{"compound": "the reaction Rh(CH2CHCH2)2* → Rh(CH2CHCH2)* + CH2CHCH2* on Rh(211)", "method": "optB88-vdW//rev-vdW-DF2", "remark": "the same calculation in rev-vdW-DF2 missed its lab check", "forward barrier Ea,fwd, referenced to the adsorbed reactant [eV]": 0.03}
{"compound": "corundum (alumina)", "system": "Ti interstitial", "method": "r2SCAN", "remark": "this charge state isn't settled", "nearest-neighbour distance dNN of Ti (neighbour: O), charge +2 [Å]": 2.02, "nearest-neighbour distance dNN of Ti (neighbour: O), charge +1 [Å]": 2.08}
{"compound": "the reaction CH3CCH* → CH3CC* + H* on Al-terminated θ-CuAl2(001)", "method": "rev-vdW-DF2", "remark": "this method missed its lab check", "forward barrier Ea,fwd, referenced to the adsorbed reactant [eV]": 1.56, "TS energy vs. gas-phase reactant [eV]": -0.65}
{"compound": "rock-salt SnAs", "space_group": "Fm-3m", "system": "r2SCAN structure", "method": "HSE06", "product of bulk resistivity and electron mean free path, ρ₀λ, for constant mean free path [×10⁻¹⁶ Ω m²]": 9.61}
{"compound": "Mo2CoB2", "space_group": "Immm", "method": "PBEsol + Boltzmann transport", "remark": "the same calculation in r2SCAN missed its lab check", "λa at 295 K, electron mean free path from (ρλ)_a/ρph,a [nm]": 5.46, "λb at 295 K, electron mean free path from (ρλ)_b/ρph,b [nm]": 5.82, "phonon-limited electron mean free path at 295 K along the c axis, calculated as ρλ divided by the phonon-limited resistivity [nm]": 5.59, "a-axis electron mean free path at 295 K (current-weighted average) [nm]": 5.80, "current-weighted electron MFP along b at 295 K [nm]": 6.33, "current-weighted average electronic mean free path in the c direction at 295 K [nm]": 5.99}
{"compound": "wurtzite GaN co-doped with Sr (4.17% of cation sites) and Hf (4.17% of cation sites)", "system": "zero external stress, random alloy modelled by one Ga44Sr2Hf2N48 SQS", "method": "PBEsol", "remark": "not checked against measurements", "static dielectric constant perpendicular to c at fixed strain": 10.66, "ε33^S (static)": 12.22}
{"compound": "clean rutile TiO2(110) surface after O → 2 Cl exchange at 3.5 O sites per nm²", "system": "1.15 nm^2 surface supercell", "method": "HSE06//r2SCAN+rVV10", "remark": "sensitive to the slab's thickness", "vacuum level shift relative to the unmodified surface, referenced to the electrostatic potential deep in the slab [eV]": 1.11}
{"compound": "wurtzite AlN(0001) film sandwiched between Ta-terminated TaC(111) electrodes under short-circuit conditions", "system": "8 cation planes thick, rock-salt TaC strained to fit the film, abrupt single-domain model, at the interface that the polarization points toward", "method": "r2SCAN+rVV10", "remark": "not checked against measurements", "interlayer spacing between the last cation layer of the film and the first electrode layer [Å]": 2.38, "buckling of the first electrode layer [Å]": 0.00, "Bader charge per unit area of the electrode half nearer the interface [e/nm²]": 1.47, "⟨q_Bader⟩ of the film's outermost N atoms [e]": -2.40, "maximum height of the film's N atoms above its outermost cation plane [Å]": -0.61}
{"compound": "In2O3 in the amorphous phase", "system": "In atom (neighbours O at 2.04, 2.14 and 2.17 Å; nearest metal In at 3.27 Å; 1.9 Å from the defect) with the most spin in its sphere at an O vacancy (charge +1; the missing O was bonded to 4 In; nearest metals In at 1.9 Å, In at 2.2 Å, In at 2.2 Å, In at 2.7 Å and In at 4.0 Å)", "method": "LAK on r2SCAN geometries", "remark": "a learned potential made the glass; it may ionize in a larger cell; this form is never the stable one in HSE06", "atomic s spin population ρs in the PAW sphere [electrons]": 0.123, "p-electron spin moment of the atom within its PAW sphere [electrons]": 0.089, "d component of the site-projected spin magnetisation (PAW sphere) [electrons]": 0.000}
{"compound": "amorphous oxide with a metal composition of In:Ga:Zn = 2:1:2", "system": "O atom (bonded to 3 In; 3.40 Å from the defect) at an O vacancy holding one H (charge +1; as H on metal; the missing O was bonded to 3 In and 1 Ga; nearest metals Ga at 1.9 Å, In at 2.2 Å, In at 2.4 Å, In at 2.5 Å and Ga at 3.4 Å)", "method": "HSE06 on r2SCAN geometries", "remark": "such values missed their lab check; a learned potential made the glass", "electric quadrupole coupling constant C_Q of the O-17 nucleus [MHz]": 5.82}
{"compound": "bare Si(100) in the p(2×2) buckled-dimer reconstruction", "system": "intact adsorbed C2H4, θ = 0.85 nm⁻²", "method": "r2SCAN on r2SCAN+rVV10 geometries", "adsorption-induced vacuum level shift ΔE_vac (relative to the surface without adsorbate) [eV]": -0.40}
{"compound": "CH4 adsorbed on α-cristobalite SiO2(101) with 2.4 OSiMe3 and 2.4 OH per nm²", "system": "coverage 0.61 per nm², intact", "method": "ωB97M-V//r2SCAN+rVV10", "remark": "not checked against measurements; one of several forms of this termination", "electronic adsorption energy ΔE_ads, exothermic negative [eV]": -0.24}
{"compound": "YPd2Si2", "space_group": "I4/mmm", "method": "r2SCAN", "remark": "not checked against measurements", "Y s contribution to the projected density of states at the Fermi level [%]": 2, "Y p-state weight in the summed PDOS at EF [%]": 1, "Y-d fraction of the projected DOS at the Fermi energy [%]": 27, "Si s contribution to the projected density of states at the Fermi level [%]": 4, "Si p-state weight in the summed PDOS at EF [%]": 28, "Si-d fraction of the projected DOS at the Fermi energy [%]": 1}
{"compound": "Be + As system (two neutral atoms in free space)", "system": "lowest-energy state found, classical scattering from the repulsive branch, as a function of c.m. collision energy", "method": "scalar-relativistic CCSD(T)", "remark": "not checked against measurements", "transport cross-section σtr at E = 100 eV [Å²]": 1.98, "transport cross-section σtr at E = 300 eV [Å²]": 1.03, "transport cross-section σtr at E = 1000 eV [Å²]": 0.440, "transport cross-section σtr at E = 3000 eV [Å²]": 0.169}
{"compound": "gaseous CdBr2", "system": "name: cadmium dibromide", "method": "PBE0-D3(BJ)//ωB97X-D3(BJ)", "remark": "not checked against measurements", "IP_ad [eV]": 10.25, "electron affinity (vertical) [eV]": 0.75, "adiabatic electron affinity (AEA) [eV]": 1.59, "anion VDE [eV]": 2.57}
{"compound": "electron-induced dipolar dissociation of gaseous ZnCl2(NH3) into Cl⁻ and ZnCl(NH3)⁺", "method": "B2GP-PLYP-D3(BJ)//ωB97X-D3(BJ)", "remark": "not checked against measurements", "thermochemical threshold Eth(0 K) [eV]": 7.17}
{"compound": "bare TiN(100)", "system": "pyridine adsorbed, 1.16 nm² cell", "method": "transition-state theory on r2SCAN+rVV10", "remark": "not checked against measurements", "Arrhenius E_des for intact molecular desorption at 250 °C [eV]": 1.30, "log10 of the prefactor of molecular desorption in s⁻¹ at 250 °C": 18.2, "base-10 logarithm of the rate constant for desorption of the intact molecule in s⁻¹ at 150 °C": 2.6, "base-10 logarithm of the rate constant for desorption of the intact molecule in s⁻¹ at 250 °C": 5.6, "base-10 logarithm of the rate constant for desorption of the intact molecule in s⁻¹ at 350 °C": 7.6, "base-10 logarithm of the rate constant for desorption of the intact molecule in s⁻¹ at 450 °C": 9.0}
{"compound": "Ga2O3 in the amorphous phase", "system": "Ga atom (bonded to 4 O and 1 H; to 5 O without the defect; 1.73 Å from the defect) at an O vacancy holding one H (charge +1; as H on metal; the missing O was bonded to 3 Ga; nearest metals Ga at 1.7 Å, Ga at 1.8 Å, Ga at 2.4 Å, Ga at 3.0 Å and Ga at 3.1 Å)", "method": "r2SCAN", "remark": "not checked against measurements; a learned potential made the glass; includes a lasting rearrangement of the glass; without the cell's charged background, about 0.2 eV higher per unit of positive charge; with the core hole its sign may differ", "initial-state Ga 1s core-level shift (CLS) from the mean Ga binding energy in the defect-free film [eV]": -0.13, "initial-state Ga 1s core-level binding energy shift relative to the same atom in the defect-free structure [eV]": 0.33}
{"compound": "hydroxylated monoclinic ZrO2(-111), with 4.5 bridging OH per nm²", "system": "full inhibitor layer of butylphosphonic acid (bound by BuPO3H2 + OH* → PC4H10O3* + H2O), 1.33 nm² cell, 4.5 molecules per nm²", "method": "rev-vdW-DF2//r2SCAN+rVV10", "remark": "r2SCAN+rVV10 missed its lab check on layers' densities and losses", "mean ΔE_rxn per molecule [eV]": -1.55, "ΔEr of re-attaching the weakest-held molecule [eV]": -1.32}
{"compound": "initially bare AlN(10-10), after replacing 4.3 N per nm² by 3 Cl each", "system": "0.93 nm² cell", "method": "r2SCAN+rVV10", "remark": "a rebuilt layer, which a real surface needn't reach", "vacuum level shift relative to the unmodified surface, referenced to the electrostatic potential deep in the slab [eV]": 1.99}
{"compound": "F-atom loss on electron ionization of gaseous CrOF3 (products: CrOF2⁺ + F + 2 e⁻)", "method": "ωB97M-V//ωB97X-D3(BJ)", "remark": "not checked against measurements; the double hybrid and the other functionals disagree", "thermochemical threshold Eth(0 K) [eV]": 14.76}
{"compound": "bare ruthenium(0001)", "system": "(3-aminopropyl)triethoxysilane adsorbed, simulation cell cross-section 1.01 nm²", "method": "r2SCAN+rVV10", "remark": "crowded by its periodic images", "adsorption-induced dipole moment per cell, positive if its positive end points away from the surface [e Å]": 1.44, "Δφ on adsorption [eV]": -2.62, "zero-point energy correction to the adsorption energy [eV]": -0.06, "harmonic entropy change of adsorption, ΔS_ads(250 °C, 1 bar) [J/(mol K)]": -242}
{"compound": "bare tungsten(110)", "system": "reaction Mo(CO)6 → Mo(CO)6* (between the inhibitors) at a full inhibitor layer of 2,2,6,6-tetramethyl-3,5-heptanedione (enol) (bound by Hthd → C11H19O2* + ½ H2; 1.3 per nm²), 1.48 nm² slab cell, gas phase at 10 Pa", "method": "transition-state theory on rev-vdW-DF2//r2SCAN+rVV10", "remark": "not checked against measurements; from a constrained structure, not a true saddle; its electronic state is in doubt; the top may be a constrained point on the way into the layer; with estimated vibrations", "log k (base 10, k in s⁻¹) for the surface reaction from the adsorbed state at 250 °C": -1.8}
{"compound": "anatase TiO2 with 2 Al for Ti and 1 O vacancy in 16 formula units", "system": "one quasi-random cell, stress-free, space group P1", "method": "LDA", "remark": "not checked against measurements", "calculated band-gap energy [eV]": 2.38}